When the aqueous cleavage of the Si-Ge bond of SiH2(GeH3)-GeH3 (a cluster model of SiGe) by HF2⁻ with NH4⁺ (3 further explicit waters, etchant at 1 mol/L, its parts already together, associative path) is calculated with ωB97M-V/SMD//B3LYP-D4 (remark: this method missed its lab check; in ωB97M-V/SMD it lies below a neighboring minimum, so is no barrier from that side), the Gibbs energy of the fourth transition state relative to the separated reactants (H transfer, 25 °C) is 73.6 kJ/mol.
We ran r2SCAN-D4/SMD//B3LYP-D4 on the aqueous cleavage of the Si-O bond of SiF2-O in the ring SiF2O(SiH2O)3 (a cluster model of SiO2) by F⁻ (3 added explicit waters, c(etchant) = 1 mol/L, along the associative path) (remark: this method missed its lab check) and found that its Gibbs energy of the fourth transition state relative to the separated reactants (Si-O breaks, 25 °C) is 15.2 kJ/mol and its Gibbs energy of the product complex relative to the separated reactants (25 °C) is -13.0 kJ/mol.
When the aqueous cleavage of the Si-N bond of SiF3-NHSiH3 (a cluster model of silicon nitride) by H3PO4 with H3O⁺ (3 further explicit waters, etchant at 1 mol/L, its parts already together, associative path) is calculated with ωB97M-V/SMD//B3LYP-D4 (remark: this method missed its lab check), the Gibbs energy of the fourth transition state relative to the separated reactants (Si-N breaks and H transfer, 25 °C) is 13.6 kJ/mol and the Gibbs energy of the product complex relative to the separated reactants (25 °C) is -42.0 kJ/mol.
When aqueous-phase Si–O bond scission in the SiO2 cluster model SiF3-OSi(OH)3 by HF in the presence of HCl (3 extra explicit H2O, [preassociated etchant] = 1 M, associative mechanism) is calculated with LC-ωPBE-D3(BJ)/SMD//B3LYP-D4 (remark: this method missed its lab check), the Gibbs energy of the fourth transition state relative to the separated reactants (Si-O breaks, 25 °C) is 28.7 kJ/mol and the Gibbs energy of the product complex relative to the separated reactants (25 °C) is 23.4 kJ/mol.